formula, symmetry, case, method, remark, result
CoPtSe4, P2/m, "+3% uniaxial strain along [010], other dimensions held", PBEsol+DMFT, -, theoretical energy gap 0.00 eV
Zr4Fe2Pt2Bi3Sb, C2, -, PBEsol, -, bulk modulus B 136 GPa
SnGeO4, "I-4m2, no. 119", +1% equibiaxial strain in (001), SCAN+rVV10, -, theoretical energy gap 1.91 eV
Sr3Ca3SiS8, R-3m, -, r²SCAN, -, mean atomic volume 25.6 Å³ per atom
Si4C3Ge, "Pmm2, no. 25", -, r2SCAN+SOC, -, mean atomic volume 12.3 Å³ per atom
ZnTe, P6422, -2.4% biaxial strain in the (11-20) plane, PBEsol, -, lowest zone-center optical phonon frequency (negative if imaginary) 41.51 cm⁻¹
BeCd3N2O, "P4/mmm, no. 123", -, AM05, doubtful: it includes the strain energy of another functional's geometry, ΔEf -0.11 eV atom⁻¹
GaAlIn2S4, "Cm, no. 8", -, PET-OMat-S (machine-learned potential), -, mean atomic volume 24.9 Å³ per atom
SnGeSi4, "P3m1, no. 156", external pressure of 4 GPa, PBEsol, -, lowest zone-center optical phonon frequency (negative if imaginary) 52.37 cm⁻¹; mean phonon thermal conductivity κph at a temperature of 300 K 35.79 W m⁻¹ K⁻¹; lattice thermal conductivity perpendicular to the c axis at 300 K 40.84 W m⁻¹ K⁻¹; c-axis component of the lattice thermal conductivity tensor at 300 K 25.68 W m⁻¹ K⁻¹; direction-averaged lattice contribution to the thermal conductivity at 300 K with every element isotopically pure 40.14 W m⁻¹ K⁻¹
VNb5N3, "Cm, no. 8", -, PET-OMat-S (machine-learned potential), -, ΔEf -0.88 eV atom⁻¹
2H-CuAlO2, P63/mmc, at 12 GPa, PBEsol+DMFT, -, theoretical energy gap 4.20 eV
Ag6As2O6SeS, "R3, no. 146", -, HSE06, -, ΔEf -0.36 eV atom⁻¹
AlCu2Ni, "P4/mmm, no. 123", -, PBEsol, -, mean atomic volume 11.6 Å³ per atom
InSnSb, F-43m, -, revTPSS, -, mean density of states in a window of roughly ±0.2 eV centred on EF 0.661 states/eV per atom; average electron speed at the Fermi level 9.258 10⁵ m/s
Cu3NbMg2, "P4/mmm, no. 123", -, HSE06, -, bulk modulus B 90 GPa
RhPdCaGe2, "I-4m2, no. 119", -, HSE06, -, lowest zone-center optical phonon frequency (negative if imaginary) 126.2 cm⁻¹
TiSrSb, "I4/mmm, no. 139", in the unit cell of SrScSb, HSE06, -, theoretical energy gap 0.00 eV
InRb2CsBrCl3, "Pm, no. 6", -, r²SCAN, -, frequency of the highest optical mode at Γ in the computed cell 144.6 cm⁻¹
SrPb3O4, "Pm-3m, no. 221", -, r2SCAN+rVV10, -, ΔEf -1.67 eV atom⁻¹
Cd2Mg2Ca, "I4/mmm, no. 139", -, HSE06, -, mean atomic volume 26.3 Å³ per atom
AlZr4AsN2, "P-6m2, no. 187", -, HSE06, -, mean density of states in a window of roughly ±0.2 eV centred on EF 0.268 states/eV per atom
Mo4Pt3Cu, Cmm2, -, OFR2, -, mean density of states in a window of roughly ±0.2 eV centred on EF 0.653 states/eV per atom
Cd2Rb2F4BrCl, "I4mm, no. 107", external pressure of 0.5 GPa, PBEsol, -, εs 5.5
Ga3InN4, "R3m, no. 160", -, PBEsol, doubtful, εs 12.2